Relaxed structures from a DFT study of the aqueous cleavage of the Zr-O bond of Zr(OH)3-OZr(OH)3 (a cluster model of ZrO2) by H2SO4; 3 further explicit waters, its parts already together

They can include metastable forms and fragments. Learned potentials proposed many of the starting structures.

An intermediate (14 H, 14 O, 1 S and 2 Zr atoms, singlet), relaxed in B3LYP-D4 in a continuum of water:
31
pbc="F F F"
O -4.079 -0.159 0.749
Zr -2.421 0.728 0.101
O -3.572 1.553 -1.74
O -2.617 2.485 1.016
O -0.983 -0.172 1.134
Zr 0.712 -1.167 0.962
O 1.93 0.14 2.424
O 0.645 -2.498 2.434
O 0.027 -2.226 -0.644
O 1.559 0.427 -0.331
S 2.921 1.126 -0.548
O 3.877 0.068 -0.937
O 3.292 1.721 0.756
O 2.743 2.132 -1.587
O 2.842 -2.035 0.39
O -2.112 -0.959 -1.426
O -0.699 1.648 -1.143
H -4.448 -1.043 0.627
H -3.899 0.923 -2.404
H -2.079 3.288 1.027
H 2.527 0.802 1.979
H 1.246 -2.828 3.115
H 3.395 -2.355 1.12
H -1.284 -1.509 -1.236
H 2.445 -0.287 3.126
H -2.1 -0.744 -2.371
H 3.393 -1.385 -0.12
H 0.183 1.245 -0.927
H 0.505 -2.86 -1.196
H -3.178 2.287 -2.239
H -0.772 1.653 -2.11

An intermediate (14 H, 14 O, 1 S and 2 Zr atoms, singlet), relaxed in B3LYP-D4 in a continuum of water:
31
pbc="F F F"
O -2.897 1.582 2.092
Zr -1.398 1.397 0.811
O -2.93 0.347 -0.609
O -0.006 2.57 1.605
O -0.597 -0.372 1.226
Zr 0.887 -1.557 0.752
O -1.319 -0.642 -2.47
O 0.746 -2.96 2.157
O 0.128 -2.291 -0.99
O 2.044 0.082 -0.362
S 2.973 0.514 0.777
O 4.362 0.276 0.431
O 2.5 -0.441 1.864
O 2.703 1.899 1.153
O -2.277 3.252 -0.318
O 2.775 -2.821 0.035
O -0.205 1.434 -1.155
H -3.862 1.584 2.109
H -2.498 -0.124 -1.373
H 0.956 2.414 1.498
H -0.774 -1.342 -2.004
H 1.352 -3.678 2.384
H -3.235 3.276 -0.473
H 3.193 -2.599 -0.813
H -1.456 -0.934 -3.383
H 3.504 -2.958 0.661
H -1.863 3.5 -1.161
H -0.557 0.803 -1.832
H 0.553 -3.009 -1.481
H -3.505 -0.3 -0.172
H 0.703 1.099 -0.959

An intermediate (14 H, 14 O, 1 S and 2 Zr atoms, singlet), relaxed in B3LYP-D4 in a continuum of water:
31
pbc="F F F"
O -2.954 1.407 2.165
Zr -1.436 1.273 0.893
O -2.903 0.318 -0.637
O -0.046 2.332 1.832
O -0.681 -0.547 1.124
Zr 0.83 -1.681 0.609
O -1.26 -0.463 -2.567
O 0.626 -3.204 1.875
O 0.153 -2.253 -1.225
O 2.039 0.047 -0.296
S 2.929 0.355 0.911
O 4.327 0.122 0.597
O 2.398 -0.685 1.888
O 2.669 1.706 1.401
O -2.299 3.188 -0.146
O 2.744 -2.886 -0.137
O -0.177 1.493 -1.032
H -3.912 1.279 2.158
H -3.643 0.868 -0.94
H 0.918 2.19 1.735
H -0.728 -1.208 -2.159
H 1.227 -3.934 2.077
H -1.725 3.662 -0.77
H 3.183 -2.61 -0.958
H -1.404 -0.68 -3.499
H 3.458 -3.061 0.497
H -2.686 3.864 0.433
H -0.515 0.928 -1.77
H 0.602 -2.918 -1.766
H -2.454 -0.032 -1.454
H 0.72 1.129 -0.839

An intermediate (14 H, 14 O, 1 S and 2 Zr atoms, singlet), relaxed in B3LYP-D4 in a continuum of water:
31
pbc="F F F"
O -2.695 0.149 0.945
Zr -1.244 1.5 0.476
O -1.311 0.531 -1.613
O -1.405 2.855 1.92
O 0.154 0.282 1.065
Zr 0.786 -1.53 0.492
O -1.295 -2.111 1.392
O 1.221 -2.588 2.173
O -0.442 -1.884 -1.162
O 1.831 -0.464 -1.259
S 3.037 0.064 -0.513
O 4.285 -0.301 -1.164
O 2.875 -0.657 0.814
O 2.912 1.52 -0.334
O -2.556 2.934 -0.825
O 2.001 -3.305 -0.465
O 0.471 2.682 -0.538
H -3.652 0.203 0.815
H -0.76 0.942 -2.297
H -1.613 3.794 2.014
H -1.246 -2.258 2.35
H 2.151 -2.73 2.403
H -3.131 3.594 -0.406
H 2.232 -3.245 -1.406
H -1.932 -1.349 1.26
H 2.804 -3.606 -0.01
H -3.022 2.617 -1.615
H 0.367 3.038 -1.434
H -1.002 -0.437 -1.538
H -1.188 -2.489 -1.04
H 1.366 2.249 -0.497

The products' complex (14 H, 14 O, 1 S and 2 Zr atoms, singlet), relaxed in B3LYP-D4 in a continuum of water:
31
pbc="F F F"
O 2.565 -3.817 1.388
Zr 1.757 -2.149 0.717
O -0.642 2.914 0.542
O 2.424 -0.565 1.714
O 2.73 -1.831 -0.977
Zr -1.551 0.822 0.159
O -2.016 -1.088 -0.344
O -3.322 1.612 0.542
O -1.962 1.635 -1.949
O 2.487 0.725 -1.988
S 1.276 1.489 -1.691
O 0.378 0.636 -0.783
O 1.575 2.73 -0.949
O 0.499 1.775 -2.917
O -0.969 0.362 2.054
O -0.015 -2.68 -0.521
O 0.056 -1.988 2.185
H 3.061 -3.948 2.21
H 0.214 3.063 0.06
H 2.808 0.222 1.302
H -1.141 1.776 -2.495
H -3.891 2.25 0.091
H -2.523 2.418 -2.057
H -0.848 -2.089 -0.46
H -2.897 -1.486 -0.353
H 2.664 -0.969 -1.444
H -0.647 0.994 2.713
H -0.666 -2.634 2.126
H 0.167 -2.81 -1.466
H -1.197 3.694 0.387
H -0.375 -1.063 2.207

A reactant or product on its own (4 H, 7 O, 1 S and 1 Zr atoms, singlet), relaxed in B3LYP-D4 in a continuum of water:
13
pbc="F F F"
O 0.58 -1.802 -2.819
S 0.934 -1.328 -1.509
O 2.338 -1.287 -1.188
O 0.2 -2.281 -0.489
O 0.306 0.033 -1.248
Zr -0.416 1.073 0.435
O -0.275 -0.618 1.488
O -2.257 1.67 0.194
O 0.773 2.481 1.074
H 0.038 -1.799 0.391
H 0.279 -0.727 2.279
H -3.085 1.166 0.171
H 0.584 3.421 1.221
